Simulation summary

According to r2SCAN, the point defect Mo_Hf in ordered Hf₀.₅Zr₀.₅C (#166) (substitution level 1/7) has a D(E) averaged from about 0.4 eV below to about 0.4 eV above EF of 0.192 states/eV per atom.
According to SevenNet-l3i5 (machine-learned potential), FeCo (#187) has a formation energy of -0.1 eV atom⁻¹.
At the LDA level, the neutral point defect V_Hf in rock-salt HfC (#225) (periodic cell with 32 atoms) shows an average outward relaxation of the first-neighbor shell around the defect of 0.091 angstrom and a largest displacement of a host atom of 0.091 angstrom.
According to HSE06, ordered In₀.₈Ga₀.₂P (#160) has a calculated lowest direct bandgap of 1.143 eV. Measurements on In0.8Ga0.2P (alloy, F-43m) find a band gap of 1.54 eV (single crystal, 300 K, direct, absorption).
According to PBE, the (11-20) surface of MgZnTe2 (P3m1) (6.7 Å film) has a mean nearest-neighbour distance of 2.669 angstrom, a geometric slab thickness excluding atomic radii of 4.932 angstrom and a closest atom–atom distance of 2.601 angstrom.
According to SevenNet-l3i5 (machine-learned potential), La₃Pd₂ (#148) has a formation energy of -0.7 eV atom⁻¹.
At the PBEsol level, a (110)-oriented ordered Ga₀.₅Al₀.₅N surface (#123) (8.3 Å thick) shows a mean nearest-neighbour distance of 2.042 angstrom, a geometric slab thickness excluding atomic radii of 6.360 angstrom and a closest atom–atom distance of 1.988 angstrom.
At the BLYP level, a (112̄0)-oriented ordered PbSe₀.₅Te₀.₅ surface (#166) (8.8 Å thick) shows an ionization energy of 4.5 eV.
According to LDA, ordered LiBa₀.₅Ca₀.₅H₃ (#225) has a formation energy of -0.7 eV atom⁻¹.
According to PBE+D3(BJ), a sheet of Ga6SeS5 (remark: doubtful) has an electron affinity of 3.7 eV.
According to PBE, Ge₂₃AsSi₈ (#156) has a calculated energy separation between the highest filled and lowest empty states of 0.000 eV.
At the HSE06@PBE level, the (10-10) surface of wurtzite BeO (P63mc) (11.7 Å film) shows a calculated Eg of 7.3 eV. As measured, bulk BeO (P63mc) has a band gap of 10.5 eV (300 K, average over anisotropy).